First-principles data

formula & symmetry & case & functional & remark & result \\
\hline
La$_{2}$Pt$_{3}$PdSn$_{2}$ & P3m1, No. 156 & (11-20)-oriented surface, slab thickness = 4.6 Å & AM05 & - & calculated bandgap energy 0.00 eV \\
ZrPt$_{2}$Si$_{2}$ & P4/nmm, No. 129 & - & PBEsol & - & bulk elastic modulus 197 GPa \\
VAu$_{3}$ & Pmmn, No. 59 & substitutional niobium on the vanadium site, 1-in-8 replacement & r²SCAN & - & DOS within ~0.4 eV of E$_{F}$ 0.622 states/eV per atom; spin polarization near E$_{F}$ 10.38 %; total spin moment m$_{s}$ of the cell 2.321 μ_B; highest spin moment of any atom 2.374 μ_B \\
zinc-blende CdS & F-43m & Ni substituting for Cd, 1 in 16 & r²SCAN & - & unit-cell parameter a 5.842 angstrom; average distance from the dopant site to its 4 nearest neighbors 2.288 angstrom; relative change in volume per atom -2.309 % \\
CoCu3In6 & P3m1 & (11-20) surface, 8.9 Å film & HSE06 & doubtful & DOS within ~0.2 eV of E$_{F}$ 0.268 states/eV per atom \\
Ta$_{2}$NbCoWMo$_{4}$ & Cm, No. 8 & - & r²SCAN & - & DOS within ~0.4 eV of E$_{F}$ 0.573 states/eV per atom; spin polarization near E$_{F}$ 15.35 %; highest spin moment of any atom 1.673 μ_B \\
ZrIr$_{7}$ & Fm-3m, No. 225 & neutral iridium vacancy defect (next to 10 Ir and 2 Zr), 32 atoms per supercell & HSE06 & - & DOS within ~0.4 eV of E$_{F}$ 0.548 states/eV per atom \\
ordered Zr$_{0.5}$Ti$_{0.5}$Fe & P4/mmm, No. 123 & neutral titanium vacancy defect, 32 atoms per supercell & PBEsol & doubtful: the average over energy may be far from the value at the Fermi level itself, and can even change the other way & DOS within ~0.4 eV of E$_{F}$ 0.699 states/eV per atom \\
La$_{6}$BiSe$_{5}$ & C2/m, No. 12 & (010)-oriented surface, slab thickness = 19.5 Å & LDA & doubtful: it includes the strain energy of another functional's geometry & surface formation energy 1.01 J/m² \\
Mg$_{3}$Y$_{3}$Cu$_{2}$Ga & P-62m, No. 189 & (10-10)-oriented surface, slab thickness = 19.3 Å & r2SCAN+D3(BJ)-ATM & - & surface formation energy 1.43 J/m² \\
Ti2Mo2N3 & I4/mmm & (100) surface, 6.3 Å film & vdW-DF3-opt1 & doubtful: it includes the strain energy of another functional's geometry & surface formation energy 2.07 J/m² \\
Ba$_{4}$TeSeH$_{4}$ & Cmmm, No. 65 & - & PBE0 & - & E$_{mix}$ (ref. Ba$_{2}$TeH$_{2}$ and Ba$_{2}$SeH$_{2}$, both I4/mmm) 10.61 meV atom⁻¹ \\
ordered Sb$_{2}$S$_{0.5}$Te$_{2.5}$ & - & neutral tellurium vacancy defect (site 5 of 5) in a sheet, 20 atoms per supercell & HSE06 & doubtful & VBM depth below vacuum 4.81 eV \\
Zr3VN & C2/m & - & PBEsol+DMFT & - & calculated bandgap energy 0.00 eV \\
HfZrCGe & P-6m2, No. 187 & neutral zirconium vacancy defect, 32 atoms per supercell & HSE03 & - & DOS within ~0.4 eV of E$_{F}$ 0.266 states/eV per atom \\
KAgC2 & P4/mmm & Cu substituting for Ag, 1 in 8 & HSE06 & - & calculated widest band gap in the vicinity of the Fermi level 3.366 eV; calculated E$_{LUMO}$ − E$_{HOMO}$ 3.366 eV \\